Computed values

Compound, Space group, System, Functional, Remark, Result
melt-quenched amorphous InGaZnO₄ (quench rate 3 K/ps), -, "Ga atom (neighbours O at 1.84, 1.89 and 1.89 Å; nearest metal Zn at 2.95 Å; 1.84 Å from the defect) with the most spin in its sphere at an O vacancy (charge +1; the missing O was bonded to 1 Ga and 2 Zn; nearest metals Ga at 1.8 Å, Zn at 2.1 Å, Zn at 2.1 Å, Zn at 3.2 Å and Zn at 3.5 Å)", HSE06 on r2SCAN geometries, a learned potential made the glass; this form is never the stable one in HSE06, net s spin on the atom (in its PAW sphere) 0.121 electrons; net p spin on the atom (in its PAW sphere) 0.123 electrons; net d spin on the atom (in its PAW sphere) 0.004 electrons
the gas-phase dissociative ionization e⁻ + SeOBr → SeBr⁺ + O + 2 e⁻, -, -, B2GP-PLYP-D3(BJ)//ωB97X-D3(BJ), not checked against measurements, thermochemical threshold energy at 0 K 12.83 eV
bare ruthenium(0001), -, "reaction [C3H7O]* + HfCl4 → Cl* + [C3H7O]HfCl3* at a full inhibitor layer of isopropanol (bound by iPrOH → C3H7O* + ½ H2; 3.8 per nm²), less one molecule per cell,, supercell area 1.57 nm², p_gas = 10 Pa", transition-state theory on optB88-vdW//r2SCAN+rVV10, "not checked against measurements; a higher saddle may lie on the way; an unconfirmed saddle; the product can fall back, so it assumes a further step that takes 1 s; the separated products may be too high; with estimated vibrations", "log10 of the net rate per site in s⁻¹, ignoring competing reactions (150 °C) -2.8; log10 of the net rate per site in s⁻¹, ignoring competing reactions (250 °C) -2.3; log10 of the net rate per site in s⁻¹, ignoring competing reactions (350 °C) -1.9"
surface reaction CH₂CHCHC_ads → CHCHCHC_ads + H_ads on single-crystal Ni(111), -, -, harmonic transition-state theory on optB88-vdW//rev-vdW-DF2, the same calculation in rev-vdW-DF2 missed its lab check on barriers, "log10 of the forward rate constant in s⁻¹ (200 °C) 6.6; log10 of the forward rate constant in s⁻¹ (300 °C) 7.7; log10 of the forward rate constant in s⁻¹ (400 °C) 8.5; log10 of the backward rate constant in s⁻¹ (300 °C, per site at unit coverages) 7.7"
one H atom captured in an O vacancy in a-InGaZnO_x (In:Ga:Zn = 1:3:6), -, "N = 3 sites, environment 2 Ga + 2 Zn, mean", hybrid DFT (HSE06), a learned potential made the glass; not checked against measurements, "lowest single-hop barrier (charge +1, from H on metal to a hydroxyl) 1.49 eV"
tetragonal P42/nmc Hf₀.₅Zr₀.₅O₂ with Mg substituting 3.12% of the cation sites and charge-compensating vacancies on 1.56% of the O sites, -, "zero stress, one Zr₁₆Hf₁₅MgO₆₃ special quasirandom structure (SQS)", HSE06 on r2SCAN+rVV10 geometries, not checked against measurements, highest filled level relative to the polar Pca21 phase's (aligned at the anions) -0.10 eV; lowest empty level relative to the polar Pca21 phase's (aligned at the anions) 0.41 eV
rock-salt MgO, -, "sulfur substituting for oxygen, spin-polarized, total moment 0 μB at charge state +2 and 1 μB at charge state +1", DFT (r2SCAN), the spin is unsure; one charge would lose its carrier to a band; such values missed their lab check, "relaxation energy (charge +1, from the geometry of charge +2) 3.59 eV"
neutral loss of Cl from rearranged gaseous CClBrI₂⁺ yielding the fragment ion CBrI₂⁺, -, -, ωB97M-V//ωB97X-D3(BJ), not checked against measurements, dissociation energy at 0 K 1.29 eV
the (-301) twin boundary in monoclinic HfO2, -, -, DFT-PBEsol, not checked against measurements; a lower structure may exist, grain boundary energy 1.666 J/m²
Hf, P6₃/mmc, ruthenium interstitial, DFT (r2SCAN), -, magnetic moment of Ru 0.0 μB; relaxation volume 19.8 Å³; shortest Ru-Hf distance 2.33 Å
diamond-cubic Ge, -, "manganese interstitial, spin-polarized, total moment 5 μB at charge state +2 and 4 μB at charge state +1", DD-r2SCAN, such values missed their lab check, emission width at 0 K (hole capture at charge +1) 0.08 eV
reaction Mo((CH3)3CN)2(N(CH3)2)2* → Mo((CH3)3CN)(N(CH3)2)2* + (CH3)3CN* on Si-terminated hexagonal MoSi2(10-11), -, -, harmonic transition-state theory on optB88-vdW//rev-vdW-DF2, the same calculation in rev-vdW-DF2 missed its lab check on barriers; the saddle has no imaginary mode on a rigid slab, "log10 of the forward rate constant in s⁻¹ (200 °C) 6.0; log10 of the forward rate constant in s⁻¹ (300 °C) 7.1; log10 of the forward rate constant in s⁻¹ (400 °C) 7.9; log10 of the backward rate constant in s⁻¹ (300 °C, per site at unit coverages) -6.2; log10 of the reaction probability per collision from the gas (300 °C) 0.0"
acetylacetone (enol) adsorbed on amorphous SiO2 with 4.1 Si-CH3 per nm², -, "coverage 0.69 per nm², reacted: C6H11O2 (with CH3 from the surface, on Si), 1 O-H bond opened and 1 C-C and 1 O-H bonds formed", HSE06-D3//r2SCAN+rVV10, "not checked against measurements; one small patch, and a learned potential made the glass; other products may be lower", reactive adsorption energy from the gas (negative if exothermic) -1.62 eV
amorphous SiOCN with 11 at.% H (Si₄₀O₄₀N₁₈C₁₀H₁₄ model), -, "reaction Si-O + H2 → Si-H + H-O of one molecule with one Si-O bond, at the bond giving the lowest saddle point located", rev-vdW-DF2 on r2SCAN+rVV10 geometries, "barely checked against measurements; the glass is a bond-switching model; probably about 0.2 eV too low, to judge by coupled cluster on molecules", activation barrier (from the molecule's lowest state beside the bond) 1.88 eV
HBr(ads) on surface-fluorinated monoclinic-phase ZrO₂(-111) with 18.0 F per 100 Å², -, "molecular adsorbate, areal density 0.75 nm⁻²", ωB97M-V//r2SCAN+rVV10, "not checked against measurements; the surface is metastable, as it has a lower form", adsorption energy (negative if bound) -0.39 eV
amorphous InGaO_x (In/Ga = 1/5), -, "In atom (bonded to 5 O at 2.05 to 2.32 Å), sample 1, generated by quenching, no defect introduced", r2SCAN with semicore states, "such values missed their lab check, which had only other elements; a learned potential made the glass", quadrupole coupling C_Q of ¹¹⁵In -307 MHz